First-principles data

Ge2Si (P3m1), -1.5% strain applied along the [11-20] axis; PBEsol; ⟨ε_⊥⟩: 0.309 %
β-Si3N4 (P6_3/m), -0.5% strain applied along the [0001] axis; PBEsol; ⟨ε_⊥⟩: 0.096 %
SrCu2Ga (R-3m), +0.5% strain applied along the [0001] axis; r2SCAN; ⟨ε_⊥⟩: -0.037 %
α-Ga2O3 (R-3c), +2.4% strain applied along the [11-20] axis; PBEsol; ⟨ε_⊥⟩: -0.682 %
PtCo3SnS2 (R-3m), +1.6% strain applied along the [0001] axis; PBEsol; ⟨ε_⊥⟩: -0.480 %
MnFeSe2 (P-3m1), -0.8% uniaxial strain along [0001]; PBE; ⟨ε_⊥⟩: 0.246 %
LaCuOS (P4/nmm), -3% strain applied along the [110] axis; PBEsol; ⟨ε_⊥⟩: 1.054 %
BaSrTi2O6 (P4/mmm), +1.6% strain applied along the [001] axis; PBE; ⟨ε_⊥⟩: -0.388 %
PbSiGe2 (P-4m2), +1% uniaxial strain along [110]; PBEsol; ⟨ε_⊥⟩: -0.320 %
D022 VNi3, +0.5% strain applied along the [001] axis; PBEsol; ⟨ε_⊥⟩: -0.169 %
LiFeN (P63mc), -0.75% uniaxial strain along [0001]; PBEsol; ⟨ε_⊥⟩: 0.063 %
Ba4ScSbTa2O12 (P4/mmm), +1% strain applied along the [110] axis; PBEsol; ⟨ε_⊥⟩: -0.233 %
Ba3Mn2O8 (R-3m), +1% uniaxial strain along [0001]; PBEsol; ⟨ε_⊥⟩: -0.328 %
HfWO4 (P4/mmm), -0.75% strain applied along the [001] axis; PBEsol; ⟨ε_⊥⟩: 0.138 %
ordered Cd0.5Hg0.5S (P-4m2), -1% strain applied along the [110] axis; PBEsol; ⟨ε_⊥⟩: 0.431 %
YNi2Si2 (I4/mmm), -1% strain applied along the [001] axis; PBEsol; ⟨ε_⊥⟩: 0.344 %